Calculated properties

bare TiC(100), ordered monolayer of the amine C12H27N (R-NH2 → RNH2*, R = dodecyl), 4.29 molecules per nm², 2 per cell by rev-vdW-DF2 => number of gauche defects in the tails 0 per cell, average number of bonds to the surface 1 per molecule, mean N_ads–Ti_surf bond length 2.36 Å
silicon, pair made of a substitutional Au impurity and a substitutional Sn impurity (AuSi–SnSi), total magnetic moment 1 μB for q = 0 and 0 μB for q = -1 by DFT-HSE06 => mass-weighted lattice relaxation ΔQ between the 0 and -1 charge states 2.51 amu^½ Å, max. atomic displacement, 0/-1 0.13 Å
β-Si3N4(0001) with surface densities of 6.0 nm⁻² for NH2 and 6.0 nm⁻² for NH, band of the Si-N stretch of NH bonded to Ru and Si (one mode per cell) at the reacting site after the step N-H* + Ru(EtCp)(dmpd) → N-Ru(EtCp)* + Hdmpd (dmpd = 2,4-dimethylpentadienyl), lateral cell size 1.5 nm² by DFT-PBEsol (remark: not checked against measurements; the product may have lower forms; rough, from few k-points) => IR band intensity per simulation cell (sum over both field directions parallel to the surface) 2.3 km/mol
free-standing (0001) La2O3 slab (hexagonal, P-3m1) comprising 4 cation layers, 3 × (O → 2 F) on every face per 53 Å² cell, 2×2 surface cell, indices w.r.t. the 3.9 × 3.9 × 6.1 Å cell by r2SCAN+rVV10 (remark: not checked against measurements; the film left that phase as it relaxed, and what it became depends on the search; the phase may yet survive in DFT) => avg. cation Bader charge, cation layer no. 1 from surface, avg. of both faces 2.19 e, avg. cation Bader charge, cation layer no. 2 from surface, avg. of both faces 2.12 e
rutile germanium dioxide in #136, Cu dopant on a Ge site (CuGe), charge -2, spin 1/2, about C2h symmetry, nucleus: Ge with 6 O at 1.83 to 1.96 Å, 3.38 Å from the atom with the most spin, mean of 2 alike by PBEsol on HSE06 geometries => Voronoi spin population of the atom 0.002 electrons
polar orthorhombic (Pca21) HfO2 with La on 12.5% of the cation sites and compensating vacancies on 3.12% of the O sites, (001) film at 0% biaxial strain, one quasi-random Hf28La4O62 cell, uniform polarization reversal with oxygen crossing the cation planes, through Pbcm by HSE06 on r2SCAN+rVV10 geometries (remark: not checked against measurements; includes an atom's hop to another site) => polarization switching barrier 201.2 meV per formula unit
Si-site Pt complexed with H in the vicinity of the Si(001)–Si3N4 interface, 3.9 angstroms inside the silicon from interface 1 by DFT-r2SCAN (remark: one site in one model; not checked against measurements) => thermodynamic charge-state transition energy (+1/0) from the top of the silicon valence band 0.08 eV, thermodynamic charge-state transition energy (0/-1) from the top of the silicon valence band 0.37 eV
hydroxylated α-quartz SiO2(0001) (9.7 geminal silanols/nm²), ordered monolayer of the aminosilane C10H12F5NSi (O-H* + R-SiMe2(NMe2) → O-SiMe2R* + HNMe2, R = pentafluorophenyl), 1.95 molecules/nm², 2 per cell by rev-vdW-DF2 (remark: this kind of calculation missed its lab check; such tilts were far too large) => mean polar angle of the tail axes w.r.t. the surface normal 50.5 degrees
intermediate in the gas-phase ligand-exchange reaction WO(CH3)2F2 + Al(CH3)3 → WO(CH3)3F + Al(CH3)2F, on the singlet surface, new bonds made with the old ones still present by ωB97M-V//ωB97X-D3(BJ) (ωB97X-V for some structures) (remark: not checked against measurements) => H − H(separated reactants) at 298 K -100.2 kJ mol⁻¹
(10-11)-oriented alumina surface in #167, corundum-type structure, 15.7 Å slab, with a stepped cut in a cell of 5.13 × 8.46 Å at 95°, for the outermost O atom by DFT-r2SCAN => partial charge from Bader analysis -1.63 e, d_min(O-Al) 1.689 Å
the reaction Ni(Cp)* → Ni(cyclo[CCHCHCHCH])* + H* on Al-terminated NiAl(100) by r2SCAN+rVV10//rev-vdW-DF2 (remark: this method puts whole depositions too far uphill) => reaction energy E_rxn, non-interacting separate adsorbates 0.16 eV
Ru(0001)-p(2×2)-O (θ = 1/4, hcp sites), surface Ru atom (bonded to O and 9 Ru, and to N of the adsorbate; 0.9 Å below the adsorbate-free surface's top heavy atom; one of 2 alike) beside intact adsorbed Hf(NEtMe)4, at a coverage of 0.57/nm² by r2SCAN+rVV10 => Ru–O bond length 2.10 Å, minimum Ru–Ru bond length 2.53 Å, max. Ru-Ru bond distance 3.05 Å, d(Ru–N_ads) 2.26 Å
amorphous SiC:H dielectric whose H atomic fraction is 42% (represented by Si40C44H60), reaction Si-CH3 + CH3OH → Si-OCH3 + CH4 of one molecule with one Si-CH3 bond, lowest identified by screening such bonds by r2SCAN on r2SCAN+rVV10 geometries (remark: the same calculation in r2SCAN+rVV10 missed its lab check on reaction energies; the glass is a bond-switching model) => overall reaction energy from the separated molecule and glass to the reacted glass and gaseous by-product (negative if exothermic) -1.39 eV
MgZn7Se8 in #216, As dopant on a Zn site (AsZn), alloy with ordered site occupancy, 4b crystallographic site with 4 adjacent selenium atoms, 2.47 Å away on average by DD-RSH-CAM => lowest stable charge state -1 e
V_O in a-In-Mg-Zn-O (In:Mg:Zn = 3:1:2), mean value over the sites by r2SCAN + transition-state theory (remark: a learned potential made the glass; not checked against measurements) => order of magnitude (log10) of the per-second rate of the vacancy's lowest-barrier move at 100 °C, charge state +2 3.1, order of magnitude (log10) of the per-second rate of the vacancy's lowest-barrier move at 250 °C, charge state +2 6.0, order of magnitude (log10) of the per-second rate of the vacancy's lowest-barrier move at 400 °C, charge state +2 7.6
PtF6 + HCOOH → Pt(HCOO)F5 + HF protolysis transition state in the gas phase, S = 1 pathway by ωB97X-D3(BJ) => length of the Pt-F bond being cleaved 2.60 Å, order of the breaking platinum-fluorine bond from Mayer analysis 0.16, length of the H-O bond being cleaved 1.81 Å, order of the breaking hydrogen-oxygen bond from Mayer analysis 0.03, forming Pt–O bond length 2.68 Å, Mayer bond order of the incipient Pt···O bond 0.11
cubic diamond (carbon), pair made of a substitutional Mg impurity and a H interstitial (Mg_{C}–H_{i}), total magnetic moment 2 μB for q = +1 and 1 μB for q = 0 by DD-r2SCAN (remark: such barriers missed their lab check, and real ones can be far lower) => Eb (Marcus), hole capture, q = 0 1.69 eV
uncovered (110) face of molybdenum, surface Mo atom (bonded to 10 Mo, and to Al of the adsorbate; 0.1 Å below the adsorbate-free surface's top heavy atom) beside intact adsorbed AlMeCl2, at a coverage of 0.89/nm² by r2SCAN ΔSCF on r2SCAN+rVV10 geometries (remark: its lab check passed, but had no case like this; at best metastable, as a reacted form is lower) => EB(Mo 3d5/2) (EF = 0, calibrated to one experimental line) 227.44 eV, Mo 3d5/2 binding energy shift relative to the substrate peak -0.46 eV, Mo 3d5/2 XPS shift due to initial-state effects, measured from the substrate's own peak -0.41 eV, final-state contribution to the Mo 3d5/2 core-level shift relative to the substrate peak -0.05 eV
Cu diffusion along the coherent interface of Al(111) with Ti-terminated TiN(111), matched at 1:1 surface cells, rotated by 0°, TiN strained by -5.6% and -5.6% by DFT-r2SCAN (remark: this method missed its lab check; an idealized interface) => energy of the segregated solute minus that at its most stable site in bulk Al 0.04 eV
bare GaAs(110), etch step *GaCl + HCl(g) → *GaCl-Cl + H (on 1 As), where Cl is shared with Ga (HCl splitting its H-Cl bond; once the site has reacted with 1 HCl), 1.35 nm² cell by r2SCAN+rVV10 (remark: the molecule first splits at other atoms; the saddle covers only a later part of the step; charges from the smooth valence density) => net charge of the gas-derived atoms at the transition state from Bader analysis -0.84 e
germanium at the coincidence-lattice interface between Mo(110) and bcc Ta(110), one solute per 0.63 nm² of interface, lattice-matched at 9:8 surface cells with a 19.5° twist, mismatch strain of 1.1% and 1.1% taken up by Ta by DFT-PBEsol (remark: the same calculation in r2SCAN missed its lab check; an idealized interface, with no sites tried inside the Ta; an atom of the conductor has entered the other material) => ΔW_sep per solute atom (Rice-Wang), solute on the Ta fracture surface, negative for embrittlement -1.22 eV
gaseous AlH(NHMe), name: hydrido(methylamido)aluminium by binary-encounter-Bethe (BEB) theory on G0W0 levels//ωB97X-D3(BJ) (remark: this method missed its lab check) => maximum total ionisation cross section by electron impact 9.69 Å²
a-In–Ga–Zn–O with cation ratio In:Ga:Zn = 1:1:4, O atom (bonded to 1 Ga and 3 Zn; 3.28 Å from the defect) at an O vacancy (charge 0; the missing O was bonded to 3 Zn; nearest metals Zn at 1.6 Å, Zn at 1.7 Å, Zn at 2.1 Å, Zn at 3.0 Å and Zn at 3.0 Å) by LAK on r2SCAN geometries (remark: such values missed their lab check; a learned potential made the glass) => ¹⁷O C_Q 3.41 MHz
a-In–Ga–Zn–O with cation ratio In:Ga:Zn = 1:2:1, O atom (bonded to 1 In, 1 Ga and 1 Zn; 3.40 Å from the defect) at interstitial H (charge +1; as a hydroxyl; nearest metals Zn at 2.4 Å, Ga at 2.4 Å, In at 2.6 Å, In at 2.6 Å and In at 2.7 Å) by HSE06 on r2SCAN geometries (remark: such values missed their lab check; a learned potential made the glass) => ¹⁷O C_Q 3.01 MHz